DFT results

Within a learned potential, quasi-harmonic to first order, on a structure that the potential relaxed and DFT didn't, Al6CdSb8Si (No. 111) is found to have a mean linear thermal expansion at 300 K by a learned potential of 4.5 10⁻⁶/K, a mean linear thermal expansion from 300 to 1000 K by a learned potential of 5.2 10⁻⁶/K, a mean Grüneisen parameter at 300 K by a learned potential of 0.60, a thermal pressure coefficient at 300 K by a learned potential of 0.78 MPa/K, a thermal expansion along a at 300 K by a learned potential of 4.5 10⁻⁶/K and a thermal expansion along b at 300 K by a learned potential of 4.5 10⁻⁶/K. AlN3SiSr (No. 9) was studied in r2SCAN+rVV10, where its calculated band gap equals 3.83 eV. AgBP4Si2 (No. 121) was studied in r²SCAN, where its formation energy equals -0.17 eV/atom. MgO16Sb8Zn3 (No. 21) was studied in Meep, on r2SCAN+rVV10 with the gap of HSE06, where its wire-grid extinction ratio at 193 nm equals 29.6 dB and its wire-grid transmittance at 193 nm equals 30 %.